Relaxed structures from a DFT study of Si at the Σ3 (111)[1-10] symmetric tilt grain boundary in bcc Ta

They can include metastable forms and reference structures, such as a clean host or a free molecule. Learned potentials proposed many of the starting structures, and made any amorphous part.

A periodic cell (1 Si and 127 Ta atoms), relaxed in r2SCAN:
128
Lattice="13.2193 0 0 0 13.2193 0 0 0 13.2193" pbc="T T T"
Si 0 0 0
Ta 3.297 0.001 -0.001
Ta 6.608 0.001 0
Ta 9.919 0.001 0
Ta -0.001 3.298 -0.001
Ta 3.299 3.298 0
Ta 6.609 3.298 0.001
Ta 9.919 3.299 0
Ta 0 6.61 0
Ta 3.296 6.61 0
Ta 6.609 6.61 0
Ta 9.922 6.61 0
Ta -0.001 9.923 0
Ta 3.299 9.922 -0.001
Ta 6.609 9.922 -0.001
Ta 9.919 9.921 -0.001
Ta 1.64 1.641 1.64
Ta 4.943 1.649 1.649
Ta 8.275 1.649 1.649
Ta 11.577 1.642 1.64
Ta 1.649 4.944 1.648
Ta 11.57 4.944 1.648
Ta 1.649 8.277 1.649
Ta 4.955 8.265 1.65
Ta 8.263 8.264 1.649
Ta 11.571 8.277 1.649
Ta 1.642 11.579 1.641
Ta 4.944 11.572 1.647
Ta 8.274 11.572 1.648
Ta 11.575 11.578 1.641
Ta 4.955 4.957 1.651
Ta 8.263 4.957 1.651
Ta -0.001 -0.001 3.297
Ta 3.298 0.001 3.297
Ta 6.609 0.001 3.297
Ta 9.92 0.001 3.298
Ta 0 3.299 3.298
Ta 3.306 3.308 3.307
Ta 6.609 3.297 3.297
Ta 9.913 3.308 3.307
Ta 0 6.61 3.296
Ta 3.297 6.61 3.297
Ta 6.609 6.611 3.307
Ta 9.922 6.61 3.297
Ta 0 9.921 3.299
Ta 3.307 9.913 3.307
Ta 6.609 9.923 3.296
Ta 9.912 9.913 3.307
Ta 1.649 1.649 4.943
Ta 11.57 1.649 4.943
Ta 1.649 11.571 4.943
Ta 11.57 11.571 4.943
Ta 4.955 1.651 4.955
Ta 8.263 1.651 4.956
Ta 1.65 4.956 4.956
Ta 4.956 4.956 4.956
Ta 8.263 4.956 4.956
Ta 11.569 4.956 4.956
Ta 1.651 8.264 4.955
Ta 4.956 8.263 4.956
Ta 8.263 8.263 4.956
Ta 11.568 8.264 4.955
Ta 4.956 11.57 4.955
Ta 8.262 11.57 4.955
Ta 0 0.001 6.609
Ta 3.297 0.001 6.609
Ta 6.609 0.001 6.609
Ta 9.921 0.001 6.609
Ta 0 3.298 6.609
Ta 3.297 3.297 6.61
Ta 6.609 3.308 6.609
Ta 9.922 3.297 6.61
Ta -0.001 6.61 6.609
Ta 3.308 6.61 6.609
Ta 6.61 6.61 6.609
Ta 9.911 6.61 6.609
Ta 0 9.923 6.609
Ta 3.297 9.923 6.609
Ta 6.609 9.912 6.609
Ta 9.922 9.923 6.609
Ta 1.649 1.65 8.276
Ta 11.57 1.649 8.275
Ta 4.956 1.65 8.263
Ta 8.262 1.65 8.263
Ta 1.651 4.957 8.264
Ta 4.956 4.957 8.263
Ta 8.263 4.957 8.263
Ta 11.568 4.956 8.264
Ta 1.65 8.264 8.263
Ta 4.956 8.264 8.262
Ta 8.263 8.264 8.263
Ta 11.569 8.264 8.263
Ta 1.649 11.571 8.275
Ta 4.955 11.569 8.263
Ta 8.263 11.569 8.263
Ta 11.57 11.572 8.275
Ta -0.001 0.001 9.921
Ta 3.298 0 9.921
Ta 6.609 0 9.921
Ta 9.92 0 9.921
Ta 0 3.299 9.92
Ta 3.307 3.307 9.912
Ta 6.609 3.297 9.922
Ta 9.912 3.307 9.912
Ta 0 6.61 9.922
Ta 3.297 6.61 9.921
Ta 6.609 6.609 9.911
Ta 9.922 6.61 9.921
Ta 0 9.922 9.92
Ta 3.306 9.912 9.912
Ta 6.609 9.923 9.922
Ta 9.912 9.912 9.912
Ta 1.642 1.641 11.577
Ta 4.944 1.648 11.571
Ta 8.274 1.648 11.571
Ta 11.575 1.642 11.577
Ta 1.648 4.943 11.569
Ta 11.571 4.943 11.57
Ta 4.955 4.956 11.569
Ta 8.263 4.956 11.569
Ta 1.649 8.276 11.57
Ta 4.955 8.263 11.567
Ta 8.263 8.263 11.567
Ta 11.57 8.276 11.57
Ta 1.64 11.579 11.578
Ta 4.943 11.571 11.57
Ta 8.275 11.571 11.57
Ta 11.577 11.579 11.578

A periodic cell (1 Si and 128 Ta atoms), relaxed in r2SCAN:
129
Lattice="13.2193 0 0 0 13.2193 0 0 0 13.2193" pbc="T T T"
Ta 3.342 3.314 0.031
Ta 9.88 3.314 0.03
Ta 0.001 6.631 0.043
Ta 3.334 6.619 0.023
Ta 6.611 6.603 0
Ta 9.888 6.619 0.023
Ta 0.001 9.886 0.043
Ta 3.334 9.9 0.022
Ta 6.611 9.917 0
Ta 9.889 9.9 0.022
Ta 3.341 13.205 0.029
Ta 9.881 13.205 0.029
Ta 1.654 1.65 1.641
Ta 11.569 1.65 1.641
Ta 4.969 1.65 1.657
Ta 8.253 1.65 1.657
Ta 1.646 4.941 1.664
Ta 11.576 4.941 1.664
Ta 4.966 4.951 1.654
Ta 8.256 4.951 1.654
Ta 1.65 8.258 1.67
Ta 4.967 8.26 1.657
Ta 8.255 8.26 1.657
Ta 11.572 8.258 1.67
Ta 1.646 11.578 1.662
Ta 4.966 11.567 1.653
Ta 8.256 11.567 1.653
Ta 11.577 11.578 1.662
Ta 0.001 0.01 3.299
Ta 3.304 0.005 3.299
Ta 9.919 0.005 3.299
Ta 0.001 3.289 3.301
Ta 3.303 3.294 3.301
Ta 6.611 3.301 3.301
Ta 9.919 3.294 3.301
Ta 0.001 6.598 3.301
Ta 3.311 6.603 3.299
Ta 6.611 6.6 3.3
Ta 9.912 6.603 3.299
Ta 0.001 9.921 3.298
Ta 3.311 9.916 3.301
Ta 6.611 9.918 3.299
Ta 9.912 9.916 3.301
Ta 6.611 13.217 3.298
Ta 4.969 1.65 4.942
Ta 8.253 1.65 4.942
Ta 1.645 4.94 4.937
Ta 11.577 4.94 4.937
Ta 4.966 4.952 4.946
Ta 8.256 4.952 4.946
Ta 1.65 8.261 4.929
Ta 4.967 8.259 4.943
Ta 8.255 8.259 4.943
Ta 11.572 8.261 4.929
Ta 1.646 11.578 4.935
Ta 4.966 11.567 4.945
Ta 8.256 11.567 4.945
Ta 11.576 11.578 4.935
Ta 1.654 1.649 4.958
Ta 11.569 1.649 4.958
Ta 6.611 0.005 6.609
Ta 0.001 3.314 6.616
Ta 3.341 3.314 6.57
Ta 6.611 3.293 6.608
Ta 9.881 3.314 6.57
Ta 0.001 6.633 6.556
Ta 3.333 6.618 6.578
Ta 6.611 6.602 6.599
Ta 9.889 6.618 6.578
Ta 0.001 9.887 6.557
Ta 3.334 9.899 6.576
Ta 6.611 9.915 6.599
Ta 9.888 9.899 6.576
Ta 0.001 13.203 6.616
Ta 3.342 13.205 6.568
Ta 9.88 13.205 6.569
Ta 1.746 1.648 8.166
Ta 11.477 1.648 8.166
Ta 1.739 5.065 8.172
Ta 11.482 5.066 8.172
Ta 1.694 8.259 8.219
Ta 11.528 8.259 8.219
Ta 1.741 11.451 8.171
Ta 11.482 11.451 8.171
Ta 4.953 1.65 8.258
Ta 8.269 1.65 8.258
Ta 4.976 4.941 8.265
Ta 8.246 4.941 8.265
Ta 4.983 8.258 8.261
Ta 8.239 8.259 8.261
Ta 4.975 11.577 8.264
Ta 8.247 11.577 8.264
Ta 6.611 0.009 9.909
Si 0.002 1.649 9.909
Ta 3.297 3.316 9.908
Ta 6.611 3.29 9.909
Ta 9.925 3.317 9.908
Ta 0.001 3.959 9.912
Ta 3.356 6.633 9.91
Ta 6.611 6.599 9.91
Ta 9.866 6.633 9.91
Ta 0.001 6.732 9.908
Ta 0.001 9.787 9.911
Ta 3.356 9.886 9.909
Ta 6.611 9.92 9.908
Ta 9.866 9.886 9.909
Ta 0.002 12.558 9.907
Ta 3.297 13.202 9.91
Ta 9.925 13.202 9.91
Ta 4.953 1.65 11.561
Ta 8.269 1.65 11.561
Ta 4.975 4.942 11.555
Ta 8.247 4.942 11.555
Ta 1.74 5.068 11.647
Ta 11.482 5.068 11.647
Ta 1.694 8.26 11.599
Ta 4.983 8.26 11.558
Ta 8.239 8.26 11.558
Ta 11.528 8.26 11.6
Ta 1.74 11.453 11.647
Ta 11.482 11.453 11.647
Ta 4.976 11.577 11.554
Ta 8.246 11.577 11.554
Ta 1.746 1.652 11.652
Ta 11.477 1.652 11.652
Ta 6.611 0.006 13.211
Ta 0.001 3.316 13.203
Ta 6.611 3.294 13.209
Ta 0.002 13.205 13.203

A periodic cell (1 Si and 117 Ta atoms), relaxed in r2SCAN with the first 15 atoms held:
118
Lattice="9.3474 0 0 4.6737 8.0951 0 0 0 28.5503" pbc="T T T"
Ta 2.171 1.253 0
Ta 7.177 1.253 0
Ta 4.674 2.698 0
Ta 9.347 3.693 0
Ta 4.674 5.588 0
Ta 7.872 6.249 0
Ta 10.823 6.249 0
Ta 0 0 1.422
Ta 4.674 0.102 1.476
Ta 2.425 3.997 1.476
Ta 6.923 3.997 1.476
Ta 0 0 27.129
Ta 4.674 0.102 27.075
Ta 2.425 3.997 27.075
Ta 6.923 3.997 27.075
Ta 9.348 2.574 2.458
Ta 6.903 6.807 2.458
Ta 11.792 6.808 2.458
Ta 4.673 2.697 2.606
Ta 9.347 5.396 2.686
Ta 2.366 1.365 3.328
Ta 6.981 1.366 3.327
Ta 4.674 5.362 3.326
Ta 0 -0.001 4.289
Ta 7.036 4.062 4.311
Ta 11.658 4.062 4.311
Ta 9.347 8.065 4.312
Ta 9.347 2.661 5.245
Ta 6.977 6.763 5.244
Ta 11.717 6.763 5.244
Ta 4.673 2.697 5.36
Ta 9.347 5.397 5.987
Ta 2.335 1.347 6.222
Ta 7.011 1.347 6.222
Ta 4.673 5.396 6.221
Ta 0 -0.001 7.165
Ta 4.673 0.002 7.156
Ta 2.339 4.046 7.156
Ta 7.008 4.045 7.156
Ta 9.347 2.679 8.116
Ta 6.993 6.755 8.115
Ta 11.702 6.755 8.115
Ta 4.674 2.696 8.212
Ta 9.347 5.395 8.792
Ta 2.326 1.342 9.089
Ta 7.021 1.342 9.09
Ta 4.673 5.408 9.089
Ta 0 -0.001 10.036
Ta 7.035 4.06 9.98
Ta 11.66 4.06 9.98
Ta 9.347 8.064 9.981
Ta 9.348 2.74 11.067
Ta 7.046 6.724 11.067
Ta 11.649 6.724 11.068
Si 9.347 5.397 11.331
Ta 4.674 2.696 11.515
Ta 2.231 1.287 11.85
Ta 4.674 5.518 11.85
Ta 7.118 1.287 11.852
Ta 7.133 4.117 12.744
Ta 11.563 4.117 12.744
Ta 9.348 7.953 12.746
Ta 4.676 8.094 12.866
Ta 9.348 5.395 13.899
Ta 3.199 1.847 14.266
Ta 6.148 1.848 14.267
Ta 4.674 4.404 14.266
Ta 9.348 2.522 14.388
Ta 6.859 6.834 14.388
Ta 11.837 6.835 14.385
Ta 7.101 4.1 15.708
Ta 11.595 4.1 15.708
Ta 9.348 7.992 15.708
Ta 4.675 8.094 15.71
Ta 2.222 1.285 16.732
Ta 7.127 1.284 16.732
Ta 9.348 5.398 16.671
Ta 4.675 5.529 16.733
Ta 4.674 2.699 16.905
Ta 9.348 2.772 17.564
Ta 7.074 6.71 17.564
Ta 11.622 6.71 17.563
Ta 0 0.001 18.544
Ta 4.675 0.047 18.545
Ta 2.378 4.024 18.545
Ta 6.971 4.024 18.545
Ta 2.316 1.337 19.509
Ta 7.033 1.337 19.509
Ta 4.674 5.421 19.508
Ta 9.348 5.396 19.523
Ta 4.674 2.697 20.345
Ta 9.348 2.712 20.439
Ta 7.022 6.74 20.439
Ta 11.674 6.74 20.439
Ta 0 0 21.397
Ta 7.017 4.051 21.396
Ta 11.679 4.051 21.396
Ta 9.348 8.088 21.397
Ta 2.341 1.351 22.347
Ta 7.008 1.351 22.347
Ta 4.674 5.391 22.347
Ta 9.348 5.396 22.452
Ta 4.674 2.698 23.211
Ta 9.348 2.676 23.293
Ta 6.992 6.756 23.292
Ta 11.704 6.757 23.292
Ta 7.048 4.069 24.244
Ta 11.647 4.07 24.245
Ta 9.348 8.053 24.244
Ta 0 -0.001 24.263
Ta 2.369 1.367 25.224
Ta 6.979 1.367 25.223
Ta 4.674 5.359 25.224
Ta 9.348 5.397 25.867
Ta 4.674 2.697 25.951
Ta 9.347 2.572 26.09
Ta 6.9 6.809 26.09
Ta 11.795 6.808 26.09

A periodic cell (1 Si and 117 Ta atoms), relaxed in r2SCAN with the first 15 atoms held:
118
Lattice="9.3474 0 0 4.6737 8.0951 0 0 0 28.5503" pbc="T T T"
Ta 2.171 1.253 0
Ta 7.177 1.253 0
Ta 4.674 2.698 0
Ta 9.347 3.693 0
Ta 4.674 5.588 0
Ta 7.872 6.249 0
Ta 10.823 6.249 0
Ta 0 0 1.422
Ta 4.674 0.102 1.476
Ta 2.425 3.997 1.476
Ta 6.923 3.997 1.476
Ta 0 0 27.129
Ta 4.674 0.102 27.075
Ta 2.425 3.997 27.075
Ta 6.923 3.997 27.075
Ta 9.348 2.573 2.458
Ta 6.901 6.807 2.458
Ta 11.795 6.808 2.459
Ta 4.674 2.696 2.596
Ta 9.348 5.397 2.68
Ta 2.369 1.367 3.319
Ta 6.979 1.367 3.319
Ta 4.674 5.358 3.319
Ta 0 -0.001 4.279
Ta 7.047 4.068 4.304
Ta 11.648 4.068 4.304
Ta 9.348 8.053 4.305
Ta 9.348 2.672 5.25
Ta 6.987 6.758 5.249
Ta 11.707 6.758 5.25
Ta 4.674 2.697 5.339
Ta 9.347 5.396 6.083
Ta 2.34 1.35 6.195
Ta 7.007 1.351 6.195
Ta 4.674 5.39 6.194
Ta 0 -0.001 7.146
Ta 7.01 4.047 7.15
Ta 9.347 8.094 7.15
Ta 2.336 4.047 7.15
Ta 9.347 2.705 8.092
Ta 7.015 6.743 8.092
Ta 11.679 6.743 8.092
Ta 4.673 2.697 8.211
Ta 2.31 1.334 9.044
Ta 7.037 1.334 9.043
Ta 4.673 5.426 9.045
Ta 9.347 5.396 8.956
Ta 0 0 10.015
Ta 4.673 0.051 10.006
Ta 2.381 4.021 10.006
Ta 6.964 4.021 10.006
Ta 9.347 2.759 10.957
Ta 7.062 6.715 10.957
Ta 11.632 6.716 10.958
Ta 4.673 2.697 11.68
Ta 9.347 5.397 11.738
Ta 2.217 1.281 11.824
Ta 7.129 1.282 11.823
Ta 4.673 5.533 11.825
Ta 7.143 4.122 12.84
Ta 11.552 4.123 12.84
Ta 9.348 7.943 12.84
Ta 0 -0.001 12.881
Ta 3.204 1.849 14.275
Ta 6.144 1.849 14.275
Ta 9.348 2.544 14.275
Ta 4.674 4.396 14.275
Si 9.348 5.396 14.276
Ta 6.878 6.821 14.276
Ta 11.818 6.82 14.274
Ta 0 0 15.67
Ta 7.144 4.123 15.71
Ta 11.553 4.122 15.71
Ta 9.348 7.943 15.71
Ta 2.219 1.282 16.727
Ta 7.131 1.281 16.727
Ta 4.675 5.533 16.726
Ta 9.348 5.397 16.813
Ta 4.675 2.697 16.871
Ta 9.348 2.759 17.593
Ta 7.063 6.716 17.593
Ta 11.633 6.715 17.593
Ta 0.001 0 18.536
Ta 4.675 0.051 18.545
Ta 2.384 4.021 18.545
Ta 6.966 4.021 18.545
Ta 2.311 1.334 19.507
Ta 7.038 1.334 19.507
Ta 4.675 5.426 19.506
Ta 9.348 5.396 19.595
Ta 4.675 2.697 20.34
Ta 9.348 2.705 20.458
Ta 7.016 6.743 20.458
Ta 11.68 6.743 20.458
Ta 0 0 21.404
Ta 2.338 4.047 21.401
Ta 7.011 4.047 21.4
Ta 9.348 8.094 21.401
Ta 2.341 1.351 22.356
Ta 7.008 1.35 22.356
Ta 4.674 5.391 22.357
Ta 9.348 5.396 22.467
Ta 4.674 2.698 23.212
Ta 9.348 2.672 23.301
Ta 6.988 6.758 23.301
Ta 11.708 6.758 23.301
Ta 7.047 4.068 24.247
Ta 11.648 4.068 24.247
Ta 9.348 8.053 24.246
Ta 0 -0.001 24.271
Ta 2.369 1.367 25.231
Ta 6.979 1.367 25.231
Ta 4.674 5.358 25.232
Ta 9.347 5.397 25.87
Ta 4.674 2.696 25.955
Ta 9.348 2.572 26.093
Ta 6.9 6.808 26.092
Ta 11.794 6.807 26.092

A periodic cell (1 Si and 117 Ta atoms), relaxed in r2SCAN with the first 15 atoms held:
118
Lattice="9.3474 0 0 4.6737 8.0951 0 0 0 28.5503" pbc="T T T"
Ta 2.171 1.253 0
Ta 7.177 1.253 0
Ta 4.674 2.698 0
Ta 9.347 3.693 0
Ta 4.674 5.588 0
Ta 7.872 6.249 0
Ta 10.823 6.249 0
Ta 0 0 1.422
Ta 4.674 0.102 1.476
Ta 2.425 3.997 1.476
Ta 6.923 3.997 1.476
Ta 0 0 27.129
Ta 4.674 0.102 27.075
Ta 2.425 3.997 27.075
Ta 6.923 3.997 27.075
Ta 9.363 2.576 2.453
Ta 6.913 6.819 2.455
Ta 11.805 6.813 2.468
Ta 4.693 2.707 2.594
Ta 9.356 5.401 2.678
Ta 2.395 1.381 3.317
Ta 7.006 1.379 3.324
Ta 4.699 5.375 3.323
Ta 0.032 0.016 4.288
Ta 7.075 4.083 4.3
Ta 11.686 4.096 4.302
Ta 9.393 8.067 4.302
Ta 9.385 2.704 5.242
Ta 7.037 6.774 5.243
Ta 4.73 2.727 5.329
Ta 11.758 6.785 5.269
Ta 9.399 5.424 6.088
Ta 2.396 1.382 6.15
Ta 7.069 1.38 6.211
Ta 4.732 5.428 6.211
Ta 4.743 0.031 7.149
Ta 2.4 4.089 7.149
Ta 7.072 4.082 7.147
Ta 0.073 0.041 7.171
Ta 9.413 2.749 8.097
Ta 7.088 6.777 8.097
Ta 11.766 6.79 8.107
Ta 4.761 2.746 8.199
Ta 2.412 1.391 8.904
Ta 9.417 5.434 8.956
Ta 7.123 1.376 9.079
Ta 4.755 5.478 9.078
Ta 0.131 0.074 10.026
Ta 4.742 0.097 9.975
Ta 2.456 4.055 9.976
Ta 7.037 4.061 10.014
Ta 9.425 2.764 11.003
Ta 7.106 6.78 11.004
Ta 11.756 6.785 11.005
Si 2.429 1.402 11.511
Ta 4.761 2.747 11.518
Ta 9.411 5.433 11.648
Ta 7.213 1.308 11.893
Ta 4.742 5.59 11.893
Ta 0.301 0.171 12.848
Ta 7.092 4.092 12.826
Ta 11.6 4.056 12.75
Ta 9.315 8.014 12.751
Ta 3.021 1.74 14.133
Ta 9.321 5.377 14.226
Ta 11.829 6.825 14.164
Ta 6.022 1.813 14.261
Ta 4.584 4.308 14.261
Ta 9.133 2.496 14.496
Ta 6.736 6.656 14.498
Ta 11.499 4 15.703
Ta 9.217 7.953 15.702
Ta 13.903 8.022 15.655
Ta 6.972 4.021 15.785
Ta 2.107 1.213 16.686
Ta 7.016 1.237 16.733
Ta 4.582 5.451 16.734
Ta 9.229 5.326 16.825
Ta 4.538 2.617 16.899
Ta 9.252 2.68 17.597
Ta 6.95 6.668 17.599
Ta 11.546 6.663 17.554
Ta 11.639 3.975 18.542
Ta 13.927 8.038 18.533
Ta 9.265 8.086 18.542
Ta 6.885 3.971 18.596
Ta 2.237 1.289 19.504
Ta 6.956 1.277 19.523
Ta 4.586 5.38 19.524
Ta 9.278 5.354 19.584
Ta 4.6 2.653 20.335
Ta 9.279 2.66 20.457
Ta 6.944 6.704 20.458
Ta 11.611 6.702 20.453
Ta 6.952 4.012 21.415
Ta 11.622 4.013 21.395
Ta 9.288 8.056 21.395
Ta 13.962 8.059 21.404
Ta 2.289 1.32 22.348
Ta 6.957 1.315 22.362
Ta 4.618 5.362 22.363
Ta 9.3 5.368 22.473
Ta 4.628 2.671 23.211
Ta 9.308 2.648 23.301
Ta 6.948 6.736 23.3
Ta 11.662 6.732 23.306
Ta 7.011 4.048 24.246
Ta 11.614 4.05 24.247
Ta 9.315 8.035 24.246
Ta 13.989 8.075 24.273
Ta 2.344 1.353 25.226
Ta 6.955 1.355 25.234
Ta 4.651 5.344 25.235
Ta 9.337 5.39 25.87
Ta 4.654 2.684 25.954
Ta 9.332 2.566 26.092
Ta 6.888 6.798 26.09
Ta 11.785 6.802 26.095

A periodic cell (1 Si and 117 Ta atoms), relaxed in r2SCAN with the first 15 atoms held:
118
Lattice="9.3474 0 0 4.6737 8.0951 0 0 0 28.5503" pbc="T T T"
Ta 2.171 1.253 0
Ta 7.177 1.253 0
Ta 4.674 2.698 0
Ta 9.347 3.693 0
Ta 4.674 5.588 0
Ta 7.872 6.249 0
Ta 10.823 6.249 0
Ta 0 0 1.422
Ta 4.674 0.102 1.476
Ta 2.425 3.997 1.476
Ta 6.923 3.997 1.476
Ta 0 0 27.129
Ta 4.674 0.102 27.075
Ta 2.425 3.997 27.075
Ta 6.923 3.997 27.075
Ta 9.348 2.572 2.462
Ta 6.901 6.808 2.463
Ta 11.794 6.808 2.464
Ta 4.674 2.696 2.599
Ta 9.347 5.396 2.677
Ta 2.37 1.367 3.327
Ta 6.978 1.367 3.327
Ta 4.674 5.358 3.327
Ta 7.044 4.066 4.312
Ta 11.653 4.065 4.312
Ta 4.674 8.094 4.286
Ta 9.348 8.058 4.312
Ta 4.674 2.697 5.349
Ta 9.348 2.671 5.257
Ta 6.987 6.758 5.257
Ta 11.707 6.758 5.257
Ta 9.347 5.395 6.076
Ta 2.34 1.35 6.208
Ta 7.006 1.35 6.208
Ta 4.673 5.39 6.207
Ta -0.001 -0.001 7.146
Ta 7.012 4.047 7.162
Ta 11.682 4.047 7.161
Ta 9.347 8.092 7.161
Ta 9.347 2.685 8.112
Ta 6.997 6.752 8.112
Ta 11.696 6.752 8.111
Ta 4.673 2.696 8.226
Ta 9.347 5.395 8.917
Ta 2.318 1.338 9.075
Ta 7.027 1.338 9.076
Ta 4.673 5.413 9.074
Ta 4.673 0.038 10.012
Ta 2.37 4.026 10.013
Ta 6.974 4.025 10.014
Ta 4.672 8.093 9.984
Ta 9.346 2.7 11.005
Ta 7.011 6.743 11.004
Ta 11.68 6.742 11.003
Ta 4.673 2.696 11.564
Ta 9.346 5.399 11.589
Ta 2.216 1.28 11.883
Ta 7.13 1.278 11.885
Ta 4.672 5.53 11.884
Ta 7.09 4.09 12.811
Ta 11.602 4.091 12.811
Ta 9.347 8.002 12.81
Si 4.674 8.091 12.755
Ta 9.346 5.392 14.172
Ta 3.222 1.858 14.293
Ta 6.122 1.859 14.293
Ta 9.346 2.512 14.255
Ta 4.672 4.371 14.293
Ta 6.854 6.832 14.255
Ta 11.838 6.833 14.256
Ta 4.673 8.09 15.468
Ta 7.098 4.095 15.741
Ta 11.593 4.095 15.741
Ta 9.346 7.991 15.74
Ta 2.188 1.263 16.698
Ta 7.157 1.263 16.698
Ta 4.673 5.561 16.699
Ta 9.347 5.396 16.792
Ta 4.672 2.696 16.961
Ta 9.346 2.744 17.558
Ta 7.051 6.72 17.558
Ta 11.643 6.72 17.558
Ta 4.673 8.092 18.505
Ta 4.673 0.041 18.553
Ta 2.374 4.023 18.553
Ta 6.973 4.024 18.553
Ta 2.308 1.331 19.494
Ta 7.038 1.331 19.495
Ta 4.673 5.425 19.496
Ta 9.346 5.395 19.572
Ta 4.673 2.696 20.32
Ta 9.347 2.698 20.438
Ta 7.01 6.745 20.438
Ta 11.684 6.744 20.438
Ta 7.014 4.048 21.391
Ta 11.679 4.048 21.39
Ta 4.673 8.093 21.389
Ta 9.347 8.088 21.39
Ta 2.339 1.348 22.343
Ta 7.008 1.348 22.343
Ta 4.673 5.39 22.343
Ta 9.347 5.395 22.464
Ta 4.673 2.696 23.202
Ta 9.347 2.67 23.292
Ta 6.986 6.757 23.291
Ta 11.707 6.757 23.291
Ta 7.045 4.066 24.239
Ta 11.648 4.067 24.239
Ta 9.347 8.054 24.239
Ta 4.673 8.093 24.265
Ta 2.369 1.367 25.223
Ta 6.978 1.367 25.223
Ta 4.674 5.357 25.224
Ta 9.348 5.396 25.875
Ta 4.673 2.695 25.951
Ta 9.347 2.572 26.089
Ta 6.901 6.807 26.087
Ta 11.794 6.807 26.087

A periodic cell (1 Si and 118 Ta atoms), relaxed in r2SCAN with the first 15 atoms held:
119
Lattice="9.3474 0 0 4.6737 8.0951 0 0 0 28.5503" pbc="T T T"
Ta 2.171 1.253 0
Ta 7.177 1.253 0
Ta 4.674 2.698 0
Ta 9.347 3.693 0
Ta 4.674 5.588 0
Ta 7.872 6.249 0
Ta 10.823 6.249 0
Ta 0 0 1.422
Ta 4.674 0.102 1.476
Ta 2.425 3.997 1.476
Ta 6.923 3.997 1.476
Ta 0 0 27.129
Ta 4.674 0.102 27.075
Ta 2.425 3.997 27.075
Ta 6.923 3.997 27.075
Ta 9.346 2.569 2.447
Ta 6.897 6.806 2.448
Ta 11.794 6.807 2.45
Ta 4.675 2.695 2.583
Ta 9.346 5.395 2.685
Ta 2.365 1.363 3.296
Ta 6.981 1.364 3.302
Ta 4.674 5.361 3.299
Ta 7.049 4.068 4.29
Ta 11.648 4.065 4.284
Ta 4.675 8.094 4.284
Ta 9.346 8.053 4.285
Ta 9.35 2.678 5.232
Ta 6.996 6.755 5.232
Ta 11.697 6.751 5.23
Ta 4.673 2.695 5.309
Ta 9.348 5.394 6.058
Ta 2.327 1.34 6.171
Ta 7.019 1.34 6.165
Ta 4.672 5.404 6.163
Ta 11.675 4.046 7.116
Ta 7.019 4.05 7.123
Ta 9.343 8.085 7.119
Ta 0.004 0 7.168
Ta 4.663 2.69 8.112
Ta 9.359 2.7 8.093
Ta 11.675 6.738 8.081
Ta 7.018 6.751 8.094
Ta 9.349 5.394 8.939
Ta 2.331 1.342 9.016
Ta 7.015 1.34 8.961
Ta 4.67 5.4 8.96
Ta 2.331 4.038 10.006
Ta 7.015 4.046 9.982
Ta 4.679 8.094 10.035
Ta 9.34 8.089 10.009
Ta 4.639 2.674 10.989
Ta 9.38 2.679 10.987
Ta 11.679 6.74 11.006
Ta 7.014 6.776 10.993
Ta 7.011 1.339 11.63
Ta 4.667 5.395 11.628
Ta 9.354 5.392 11.627
Ta 2.336 1.344 11.824
Ta 7.009 4.042 12.83
Ta 0.054 0.027 12.899
Ta 4.618 0.028 12.896
Ta 2.335 3.98 12.895
Ta 7.006 1.358 14.117
Ta 4.683 5.383 14.115
Ta 9.333 5.388 14.118
Si 2.341 1.345 14.328
Ta 9.385 2.673 14.535
Ta 7.009 6.785 14.549
Ta 4.635 2.672 14.575
Ta 11.682 6.741 14.58
Ta 0.04 0.02 15.696
Ta 4.631 0.017 15.701
Ta 2.333 3.996 15.697
Ta 7.01 4.044 15.682
Ta 7.005 1.338 16.722
Ta 4.663 5.394 16.72
Ta 9.351 5.396 16.728
Ta 2.335 1.347 16.835
Ta 4.677 2.698 17.597
Ta 9.339 2.7 17.588
Ta 7.01 6.734 17.588
Ta 11.679 6.742 17.587
Ta 4.673 8.093 18.549
Ta 7.014 4.047 18.576
Ta 11.677 4.043 18.58
Ta 9.342 8.088 18.582
Ta 7.015 1.345 19.535
Ta 4.673 5.399 19.534
Ta 2.327 1.342 19.586
Ta 9.344 5.391 19.559
Ta 11.673 6.738 20.449
Ta 4.676 2.698 20.453
Ta 9.341 2.712 20.47
Ta 7.018 6.734 20.468
Ta 7.017 4.052 21.431
Ta 11.674 4.058 21.43
Ta 9.351 8.08 21.431
Ta 14.012 8.09 21.378
Ta 2.324 1.342 22.385
Ta 7.018 1.344 22.381
Ta 4.674 5.403 22.382
Ta 9.344 5.393 22.49
Ta 4.673 2.696 23.245
Ta 9.343 2.681 23.325
Ta 6.993 6.75 23.323
Ta 11.698 6.753 23.314
Ta 7.045 4.068 24.268
Ta 11.643 4.069 24.264
Ta 9.345 8.051 24.264
Ta 14.018 8.094 24.264
Ta 2.364 1.365 25.249
Ta 6.979 1.364 25.248
Ta 4.671 5.363 25.249
Ta 9.347 5.396 25.864
Ta 4.672 2.697 25.966
Ta 9.345 2.57 26.104
Ta 6.898 6.807 26.102
Ta 11.796 6.809 26.103
